{"formula": "5-layer stack of WSe2 in AbA BcB CaC BcB AbA stacking", "case": "stacking written from the bottom layer up, anion sites capitalized", "xc": "r2SCAN+rVV10", "distance between neighboring atomic planes at the interface of layers 1 and 2 from the bottom [Å]": 3.278, "distance between neighboring atomic planes at the interface of layers 2 and 3 from the bottom [Å]": 3.270, "distance between neighboring atomic planes at the interface of layers 3 and 4 from the bottom [Å]": 3.270, "distance between neighboring atomic planes at the interface of layers 4 and 5 from the bottom [Å]": 3.278}
{"formula": "3-layer stack of BN in Ab Ca Ac stacking", "case": "stacking written from the bottom layer up, anion sites capitalized", "xc": "optB86b-vdW", "remark": "not checked against measurements", "distance between neighboring atomic planes at the interface of layers 1 and 2 from the bottom [Å]": 3.256, "distance between neighboring atomic planes at the interface of layers 2 and 3 from the bottom [Å]": 3.272}